{"compound": "cleavage of the Si–O bond in the Ga silicate model cluster SiF3-OGa(OH)2(H2O) by aqueous OH⁻", "system": "3 added explicit waters, c(etchant) = 1 mol/L, along the associative path", "method": "ωB97M-V/SMD//B3LYP-D4", "remark": "this method missed its lab check; the vibrations don't confirm a saddle; includes the metal's uptake of water; the metal may hold too few waters; forms with a further bridge, which can be much lower, were left out", "electronic energy of the fourth transition state relative to the separated reactants (Si-O breaks and H transfer) [kJ/mol]": -110.7}
{"compound": "the aqueous cleavage of the Si-H bond of SiF3-H by NH2O⁻", "system": "3 further explicit waters, etchant at 1 mol/L, associative path", "method": "ωB97M-V/SMD//B3LYP-D4", "remark": "this method missed its lab check", "electronic energy of the fourth transition state relative to the separated reactants (Si-H breaks and H transfer) [kJ/mol]": -97.2, "ΔE_el(separated reactants → product complex) [kJ/mol]": -200.0}